binary-encounter-Bethe (BEB) theory on Hartree-Fock orbitals with an ωB97M-V threshold predicts that gaseous Te(NH2) (name: amidotellurium) (remark: not checked against measurements) has a Maxwellian electron-impact ionization rate coefficient at Te = 2 eV of 7.5e-16 m³/s, a Maxwellian electron-impact ionization rate coefficient at Te = 3 eV of 4.2e-15 m³/s, a Maxwellian electron-impact ionization rate coefficient at Te = 5 eV of 1.9e-14 m³/s and a Maxwellian electron-impact ionization rate coefficient at Te = 10 eV of 7.5e-14 m³/s.

PBEsol on r2SCAN geometries predicts that Ge on Si's site in TaSi2 (P6222) (remark: not checked against measurements) has a solution energy of Ge relative to bulk Ge and bulk Si of 0.50 eV.

rev-vdW-DF2//r2SCAN+rVV10 predicts that the reaction [C7H17NO2Si]H* + MoCl5 → [C7H17NO2Si]MoCl4* + HCl at a full inhibitor layer of (3-aminopropyl)triethoxysilane (bound by APTES + H* → SiC7H18NO2* + C2H6O; 1.4 per nm²) on a-SiO2 slab with 4.1 surface OH per nm² (1.45 nm² cell) (remark: not checked against measurements; an unconfirmed saddle; one patch of a glass that a learned potential made; the slab has a lower form) has a ΔE‡ relative to the separated reactants of -0.11 eV and an Ea from the adsorbed state of 0.51 eV.

r2SCAN+rVV10 gives a free-standing (011) film of 8 cation layers cut from polar orthorhombic (Pca21) ZrO2 (polar axis c, with 1 NH3 taken up on each face per 38 Å² cell) (remark: not checked against measurements; it may have no barrier to the lower form; only metastable) a polar displacement at the film centre normalised to bulk, projected on the bulk polarisation direction of 63 %, a size of the in-plane polar shift between the cation and anion sublattices in the middle of the film of 0.193 Å and a polar cation shift u⊥ w.r.t. anions (film center, toward the + face) of 0.067 Å.

HSE06 (partly with r2SCAN force constants) + T-matrix and Boltzmann transport gives Y on Al's site in α-Al2O3 (R-3c) (neutral, 1e20 defects/cm³, 300 K, relaxation-time approximation) (remark: the same calculation in r2SCAN missed its lab check) a phonon frequency at 50% thermal conductivity accumulation of 4.7 THz and a mean free path below which phonons carry 50% of the heat of 39 nm.

CCSD(T) with measured sublimation enthalpies and rev-vdW-DF2's formation energy of the solid gives the reaction Ti(CH3)Cl3(g) + 4 SiH2I2(g) → TiSi2(s) + 3/2 SiCl2(g) + 1/2 SiI2(g) + CH4(g) + 7 HI(g) a reaction enthalpy at 298 K of 5.51 eV.

LAK on r2SCAN geometries gives bulk GaAs (F-43m) in which Si substitutes for 6.25% of the As (N_Si = 1.4×10²¹ cm⁻³) (periodic array of neutral dopants, at the undoped r2SCAN lattice, no spin-orbit coupling) (remark: the same calculation in HSE06 missed its lab check) a calculated host band gap change from the same number of free holes alone (jellium countercharge, no dopant atoms) of 0.001 eV, an increase in the optical gap ΔEg,opt (undoped host, equal hole density in jellium) of 0.626 eV, a Drude effective mass of the pure host with as many valence-band holes on a homogeneous negative background of 0.456 m_e and an unscreened plasma energy of the pristine host with as many holes and a uniform compensating background charge of 2.04 eV.

HSE06 gives V_Ca-mediated Cu_Ca diffusion in CaF2 (Fm-3m, No. 225) (path: the lowest for long-range travel, charge -2) (remark: a rival form or path lies close; the supercell may bias an open shell's anisotropy; not checked against measurements) a minimum eigenvalue of ΔPij = Pij(saddle) − ⟨Pij(ground state)⟩, averaged over orientations, P being the elastic dipole tensor (positive for expansion) of -0.9 eV, a middle eigenvalue of ΔP = P_saddle − ⟨P_ground state⟩, with ⟨ ⟩ the average over orientations (positive for lattice expansion) of 5.5 eV and a highest principal value of the activation elastic dipole tensor (saddle point minus orientation-averaged ground state, positive for expansion) of 13.8 eV.

r2SCAN predicts that β-Ga2O3 (C2/m) with Ce on 8.33% of the Ga sites (3.2×10²¹ cm⁻³) (periodic array of neutral dopants, site beside 6 O, at the undoped r2SCAN lattice, no spin-orbit coupling) (remark: not checked against measurements; dopant states pin the Fermi level, so the carrier count is an estimate) has a magnetic moment per dopant atom of 0.87 μ_B, a magnetic moment of the cerium atom of 0.78 μ_B and a magnetic moment on the atoms neighboring Ce of -0.03 μ_B.

RPBE//rev-vdW-DF2 gives adsorbed COH on Cu(111) (remark: the same calculation in rev-vdW-DF2 missed its lab check) a reaction energy to form it from the gases CH4, H2O and H2 of 3.37 eV.

r2SCAN on r2SCAN+rVV10 geometries gives a Cl atom (bonded to B; accepting an H bond from O; one of 2 alike) of intact adsorbed BCl3 on amorphous HfO2 surface with OH at an areal density of 6.7 nm⁻² (coverage 0.84 per nm²) (remark: one small patch, and a learned potential made the glass; a bond of the surface opens) a Bader atomic charge q(Cl) in the electronic ground state of -0.73 e, a final-state Bader charge of Cl, including the core-hole charge of 0.03 e and a gain in QTAIM electron population of the adsorbate due to the core hole (exaggerates the charge transfer) of 0.15.

ωB97M-V//ωB97X-D3(BJ) predicts that the gas-phase dissociative ionization e⁻ + ZnEt(NCO) → Zn(NCO)⁺ + C2H5 + 2 e⁻ (remark: not checked against measurements) has a minimum energy thermochemically required for the reaction at 0 K of 11.95 eV.

HSE06 gives hydrogen interstitial (H_i) in a-InGaZnO4 quenched at a rate of 3 K/ps (168-atom sample no. 5, Fermi level at the conduction band minimum, against ½H2) (remark: a learned potential made the glass; not checked against measurements; includes a lasting rearrangement of the glass) a lowest formation energy over all sites for a hydroxyl next to two trapped electrons at charge -1 of 0.48 eV.

HSE06 (partly with r2SCAN force constants) + T-matrix and Boltzmann transport gives Li at the C position (Li_C) in 4H-SiC (P63mc, No. 186) (4H polytype, quasi-cubic (k) C site, charge -1, Li relaxed off the site, like an interstitial beside a vacancy, no free-carrier scattering, 1e20 defects/cm³, averaged over directions) (remark: the same calculation in r2SCAN missed its lab check on dopants that give free carriers; the defect's scattering is probably a little low; from a small supercell, whose images affect the defect strongly) a thermal conductivity (lattice part, 200 K) of 363 W/(m·K), a thermal conductivity (lattice part, 400 K) of 152 W/(m·K) and a thermal conductivity (lattice part, 600 K) of 103 W/(m·K).

RPBE-D3//r2SCAN+rVV10 predicts that NH2* on rutile SnO2(110) fluorinated with 4.7 on-top and 4.7 bridging F per nm² (coverage 0.78 per nm², intact) (remark: not checked against measurements; depends on the slab's thickness) has a binding energy to the surface (negative if bound) of -0.57 eV.

harmonic transition-state theory on optB88-vdW//rev-vdW-DF2 gives the loss of one B atom from adsorbed BOH to the Mo(321) surface, leaving OH* and B* (remark: the same calculation in rev-vdW-DF2 missed its lab check on barriers) a log10(kf/s⁻¹) at 200 °C of 6.4, a log10(kf/s⁻¹) at 300 °C of 7.5, a log10(kf/s⁻¹) at 400 °C of 8.3 and a log10 of the site-normalized backward rate constant in s⁻¹ at unit coverages, 300 °C of 4.4.

r2SCAN with a full core hole gives an O atom (of a hydroxyl; neighbours Ga at 1.93 Å (which has 4 O), In at 2.28 Å (6 O); H at 1.010 Å; 1.01 Å from the defect) at interstitial H (charge +1; as a hydroxyl; nearest metals Ga at 2.4 Å, In at 2.7 Å, Ga at 2.8 Å, In at 2.8 Å and In at 2.8 Å) in amorphous In-Ga-Zn oxide (In:Ga:Zn = 4:2:3) (remark: such values missed their lab check; a learned potential made the glass) a defect-induced shift of the same atom's O K-edge onset of 1.79 eV and an O K-edge XAS centroid shift vs. the same atom in the defect-free structure of 1.41 eV.

ωB97M-V//ωB97X-D3(BJ) gives the gas-phase dissociation Mo(NtBu)Me2⁻ → Mo(NtBu)Me + CH3⁻ (remark: not checked against measurements; a ground state's spin is unsure) a dissociation energy D_0 of 3.42 eV.

optB86b-vdW predicts that a 5-layer stack of MoS2 in AbA BcB AbA BcB AbA stacking (sites lettered from the bottom, anions in capitals) (remark: not checked against measurements) has a lattice const. (fixed to the 1L value) of 3.161 Å, a binding energy per pair of adjacent layers of 25.23 meV/Å^2, a potential step (top vacuum minus bottom vacuum) of 0.0 mV and an out-of-plane 2D polarization (positive upward) of 0.000 pC/m.

r2SCAN+rVV10 predicts that a 5-layer stack of WS2 in AbA CaC BcB CbC BcB stacking (sites lettered from the bottom, anions in capitals) has a lattice const. (fixed to the 1L value) of 3.173 Å.

LDA on r2SCAN+rVV10 geometries predicts that an unsupported (100) nanosheet of 7 cation layers taken from cubic rock-salt MgO (Fm-3m) (3×3 cell, bare, doped with 1 Ca for Mg per 79 Å² cell, dopants in the second cation layer) (remark: not checked against measurements) has a solution energy (taking up rock-salt CaO and giving off rock-salt MgO) of 0.814 eV per Ca and a doping-induced change in the vacuum level difference (dopant-side surface minus opposite surface) of 0.03 eV.

PBE0-D3(BJ)//ωB97X-D3(BJ) gives polar dissociation of [TaF5]2(g) into TaF5⁺ and TaF5⁻ by electron impact (remark: not checked against measurements) a minimum energy thermochemically required for the reaction at 0 K of 13.14 eV.

r2SCAN-D4/SMD//B3LYP-D4 gives the aqueous-phase reaction of OH⁻ and N(CH3)4⁺ with the silicon cluster model Si(OH)3-SiH3 that breaks the Si–Si bond (3 further explicit waters, etchant at 1 mol/L, its parts already together, associative path) (remark: this method missed its lab check; the change with temperature is unreliable) a log10(k_Eyring/s⁻¹) per bond at 80 °C with 1 mol/L pre-associated etchant of 4.6.

r2SCAN-D4/SMD//B3LYP-D4 with no outer waters gives the reaction of [Co(H2O)6]²⁺ with C3H4N2 in water to give [Co(C3H4N2)(H2O)5]²⁺ and H2O (ligand, in any protonation state: imidazole) (remark: the same calculation in ωB97M-V/SMD missed its lab check; the method's mean absolute error on like measurements is 8.8 log units) a decadic logarithm of the complexation constant at 25 °C of 3.8.